First-principles data

- BaScAuSe3 (P2_1/m), (010)-oriented surface, 4.1 Å thick film: HISS calculated direct gap E_g,dir 2.905 eV
- MgSc2Au4Al (R-3m), In-on-Mg substitution, on 1 of 4 sublattice sites: r²SCAN+D3(BJ)-ATM (remark: doubtful: it includes the strain energy of another functional's geometry) energy of substitution 0.31 eV
- Mg2GaAl2 (P2/m), (001)-oriented surface, 20.7 Å thick film: DFT-HSE06 work function Φ 4.03 eV
- ordered TiTa2.5Nb0.5 (I4/mmm): DFT (LDA) density of states within about 0.4 eV of the Fermi energy 1.527 states/eV per atom
- ordered Sc0.625Al0.375N (P4mm), neutral Sc vacancy defect (site 1 of 4), 32 atoms per supercell: RS-DDH (remark: doubtful) calculated width of the largest electronic gap close to E_F 1.021 eV, total magnetic moment per cell 0.250 Bohr magnetons, maximum local spin moment 0.060 Bohr magnetons
- Y2Ni4CuAs3 (P-4m2), neutral Ni vacancy defect (site 2 of 3), 30-atom cell, chemical potentials of the pure elements: DFT-PBEsol defect formation energy 0.77 eV
- ordered Rb0.5K0.5AuS (Amm2), Ag-on-Au substitution, dopant: Ag, 6.25%: vdW-DF3-opt1 calculated width of the largest electronic gap close to E_F 1.913 eV, calculated energy separation between the highest filled and lowest empty states 1.913 eV
- MoAl4 (Cm), Fe-on-Al substitution (site 2 of 7), on 1 of 24 sublattice sites: GAM (remark: doubtful: it includes the strain energy of another functional's geometry) energy of substitution 1.11 eV
- ZrIrAs (P31m), neutral As vacancy defect (next to 3 Ir and 6 Zr), 27-atom cell, chemical potentials of the pure elements: r²SCAN+rVV10 (remark: doubtful: it includes the strain energy of another functional's geometry) defect formation energy 2.60 eV
- Mg6STe5 (C2/m): DFT-PBEsol average volume per atom 24.3 Å3/atom
- Ti6Ta2Mo (P-3), (11-20)-oriented surface, 15.7 Å thick film: r²SCAN-L work function Φ 3.50 eV
- PtPd2Cu (Cmcm): EAM (force field) bulk modulus K 211 GPa
- zincblende CdS: BLYP calculated width of the largest electronic gap close to E_F 1.007 eV, calculated energy separation between the highest filled and lowest empty states 1.007 eV [expt.: band gap = 2.4 eV (zincblende, 300 K, direct)]
- FeIn2Se4 (I-4), Bi-on-Fe substitution, on 1 of 5 sublattice sites: BEEF-vdW (remark: doubtful: it includes the strain energy of another functional's geometry) energy of substitution 0.18 eV
- YCoIn5 (P4/mmm), neutral Co vacancy defect, 28 atoms per supercell: DFT-r2SCAN average outward displacement of the defect's nearest neighbors -0.020 Å, max. displacement of host atoms 0.024 Å
- Sc3IrGa5 (P-62m), (10-10)-oriented surface, 11.4 Å thick film: DFT-PBEsol density of states within about 0.2 eV of the Fermi energy 0.664 states/eV per atom
- Ag4Zn (C2/m), Cu-on-Ag substitution (next to 8 Ag and 4 Zn), on 1 of 28 sublattice sites: DFT-HSE06 energy of substitution 0.17 eV
- ordered W0.375Mo0.625 (Pmm2): SOGGA density of states within about 0.4 eV of the Fermi energy 0.582 states/eV per atom
- ScZr2Zn3 (P4/mmm), (101)-oriented surface, 12.4 Å thick film: SG4 (remark: doubtful: it includes the strain energy of another functional's geometry) γ_surf 1.93 J m-2
- low quartz (SiO2), Na-on-Si substitution, on 1 of 9 sublattice sites: DFT-HSE06 calculated width of the largest electronic gap close to E_F 2.939 eV, calculated energy separation between the highest filled and lowest empty states 2.643 eV, total magnetic moment per cell 1 Bohr magnetons, maximum local spin moment 0.412 Bohr magnetons [expt.: undoped SiO2 (quartz, P3121): band gap = 9.0 eV (approximate)]
- Mo2SeTe3, neutral Te vacancy (site 2 of 3) in a sheet, 36-atom cell: DFT-r2SCAN (remark: doubtful) work function Φ 4.62 eV
- BaLaAl2Ge2 (P-3m1), Hg substituting for Al, 1 in 8: DFT-r2SCAN (remark: doubtful) energy of substitution 0.09 eV
- ZrPtSi (P63mc), (10-10) surface, 10.9 Å film: DFT-r2SCAN (remark: doubtful: the cells may differ in a second way, such as a distortion that only some of them made, so their differences needn't come from the stated change) γ_surf 1.97 J m-2
- Ba2Au5Ge3 (P-4m2), neutral Ar interstitial, 30 atoms per supercell: HSE12s density of states within about 0.4 eV of the Fermi energy 0.281 states/eV per atom